trigonal YOF, Pt at the Y position by r2SCAN with HSE06 band edges (remark: a further charge may be stable) => lowest stable net charge -3 e
ordered Sc0.125Al0.875N (No. 8), Ir at the Al position, an ordered alloy, on the 2a site with 4 N neighbours at a mean 1.91 Å by DD-RSH-CAM (remark: a charge may not be stable) => lowest stable net charge -4 e
YAl3N4 (No. 8), Pb at the Al position, an ordered alloy, on the 2a site with 4 N neighbours at a mean 1.96 Å by DD-RSH-CAM (remark: a charge may not be stable; this method missed its lab check) => lowest stable net charge -3 e
α-Bi2Se3, Pd at an interstitial site by DD-RSH-CAM (remark: a lower state may be missing; a further charge may be stable; this method missed its lab check) => lowest stable net charge 0.00 e
ordered GeSe0.25S0.75 (No. 2), Pd at an interstitial site, an ordered alloy by DD-RSH-CAM (remark: a lower state may be missing; a further charge may be stable; this method missed its lab check) => lowest stable net charge 0.00 e
ordered Mg0.25Zn0.75Se (No. 215), Mo at the Zn position, an ordered alloy by HSE (remark: a charge may not be stable) => lowest stable net charge -1 e
ordered In0.5Al0.5P (No. 115), Si at an interstitial site by DD-RSH-CAM (remark: a lower state may be missing; a charge may not be stable; this method missed its lab check) => lowest stable net charge -2 e
hexagonal La2O3 (P-3m1), interstitial Co by r2SCAN with HSE06 band edges (remark: a lower state may be missing; a charge may not be stable; a further charge may be stable) => lowest stable net charge -3 e
GeAsSe (No. 52), B at an interstitial site by HSE (remark: a lower state may be missing; a charge may not be stable; a further charge may be stable; this method missed its lab check) => lowest stable net charge -3 e
rutile MgF2, Rh at the Mg position by r2SCAN with HSE06 band edges (remark: a further charge may be stable) => lowest stable net charge -1 e
rhombohedral Bi2Te3 (No. 166), Si at the Te position, on the 6c site with 3 Bi + 2 Te neighbours at a mean 3.36 Å by r2SCAN+rVV10 with HSE06 band edges (remark: a further charge may be stable; this method missed its lab check) => lowest stable net charge -2 e
luzonite-type Ga0.75Al0.25As, Ta at the Al position, an ordered alloy by DD-RSH-CAM => lowest stable net charge 0.00 e
2H-MoTe2 (No. 194), Ru at an interstitial site by r2SCAN+rVV10 with HSE06 band edges (remark: a lower state may be missing; a charge may not be stable) => lowest stable net charge -2 e
zinc blende GaSb, Pt at the Ga position by r2SCAN+rVV10 with HSE06 band edges (remark: a charge may not be stable; a further charge may be stable) => lowest stable net charge -2 e
Ga7AlAs8 (F-43m), Ta on Al's site, an ordered alloy by r2SCAN with HSE06 band edges (remark: a further charge may be stable) => lowest stable net charge 0.00 e
rhombohedral perovskite LaAlO3, Ta at the Al position by DD-RSH-CAM (remark: a charge may not be stable) => lowest stable net charge -1 e
Al7BN8 (No. 8), Ta at the Al position, an ordered alloy, on the 4b site with 4 N neighbours at a mean 1.90 Å by r2SCAN with HSE06 band edges (remark: a charge may not be stable; the carriers may be the host's own) => lowest stable net charge -2 e
ordered Ga0.75Al0.25P (No. 215), Na at the Ga position, an ordered alloy by r2SCAN with HSE06 band edges => lowest stable net charge -2 e
monoclinic HfO2 (No. 14), W at the Hf position by DD-RSH-CAM (remark: a further charge may be stable) => lowest stable net charge -4 e
zircon (ZrSiO4), Ti at the Si position by HSE (remark: this method missed its lab check) => lowest stable net charge -1 e
As2Se3 (C2/m), Ag on As's site, on the 4i site with 6 Se neighbours at a mean 2.68 Å by DD-RSH-CAM (remark: a charge may not be stable; a further charge may be stable; this method missed its lab check) => lowest stable net charge -4 e
YAG (Y3Al5O12) (No. 230), Ni at the Y position by HSE (remark: a further charge may be stable; this method missed its lab check) => lowest stable net charge -2 e
ordered Ga0.125Al0.875N (No. 8), Re at the Al position, an ordered alloy, on the 4b site with 4 N neighbours at a mean 1.89 Å by r2SCAN with HSE06 band edges => lowest stable net charge -2 e
C (No. 227), Zn at an interstitial site by r2SCAN with HSE06 band edges (remark: a lower state may be missing; a charge may not be stable) => lowest stable net charge -2 e